Computed values

With r²SCAN, we obtain for BaCu4F12 [Im-3m] a mean Bader atomic volume of barium of 19.8 Å³, a mean Bader atomic volume of copper of 7.7 Å³ and a mean Bader atomic volume of fluorine of 14.0 Å³.
Calculations on Ag3TeI [R3] with r2SCAN+rVV10 shifted to the HSE06 gap yield an ordinary refractive index at 589 nm of 3.21 and an index of refraction along c at a wavelength of 589 nm of 3.32.
With r²SCAN, we obtain for Pd1 Th1 [No. 62] an enthalpy of formation of -0.77 eV per atom.
Calculations on IrI2Br [C2/m] with r2SCAN+rVV10 yield an E above hull of 7 meV per atom, an E_coh per atom of 3.25 eV per atom, a ρ_calc of 7.07 g/cm³ and a formation energy with SOC of -0.236 eV per atom.
With r²SCAN, we obtain for Cu3 Nb1 S2 Se2 [No. 35] a 3d orbital population per Cu atom (occupied states) of 9.7, a VBM-referenced center of mass of the occupied Cu 3d partial DOS of -2.18 eV, a 4d orbital population per Nb atom (occupied states) of 4.2, a 4p orbital population per Se atom (occupied states) of 4.5, a VBM-referenced center of mass of the occupied Se 4p partial DOS of -3.10 eV and a 3p orbital population per S atom (occupied states) of 4.6.
With r²SCAN, we obtain for Al4Si [I4/m] a 3p orbital population per Al atom (occupied states) of 2.0, a mean energy of the filled aluminum 3p states measured from the Fermi level of -4.92 eV, a 3p orbital population per Si atom (occupied states) of 2.6 and a mean energy of the filled silicon 3p states measured from the Fermi level of -4.51 eV.
With r2SCAN+rVV10, we obtain for C18H17FO4 [No. 2] a nearest-neighbour C–H distance of 1.08 Å, a nearest-neighbour C–O distance of 1.24 Å, a nearest-neighbour spacing d(C–C) of 1.35 Å and a nearest-neighbour C–F distance of 1.35 Å.
With r²SCAN, we obtain for Mn2 Pd8 Ti1 [No. 12] a nearest-neighbour Mn–Pd distance of 2.66 Å, a nearest-neighbour Ti–Pd distance of 2.69 Å and a nearest-neighbour spacing d(Pd–Pd) of 2.73 Å.
With r²SCAN, we obtain for ZrTi4N [C2/c] an enthalpy of formation of -0.68 eV per atom.
With r2SCAN+rVV10, we obtain for Bi2 K1 Pd2 [No. 12] a mean Bader atomic volume of potassium of 20.9 Å³, a mean Bader atomic volume of palladium of 23.8 Å³ and a mean Bader atomic volume of bismuth of 31.9 Å³.
Calculations on Mg2SeBr2 [P-3m1] with r2SCAN+rVV10 shifted to the HSE06 gap yield a long-wavelength refractive index of 2.05, an ion-clamped dielectric constant of 4.19, an index of refraction at 589 nm of 2.11, a long-wavelength birefringence of 0.038, a birefringence at a wavelength of 589 nm of 0.048 and an Abbe number of 25.
With r²SCAN, we obtain for SrLaMnN4 [P21/m] a density-of-states mass of conduction electrons of 2.8 m_0, an effective density of states for electrons at T = 300 K of 1.2e+20 cm^-3, an energy difference between the first and second conduction bands of 0.45 eV, an effective mass of holes of 3.8 m_0, a density of states effective mass of holes of 8.2 m_0 and an effective density of states for holes at T = 300 K of 5.9e+20 cm^-3.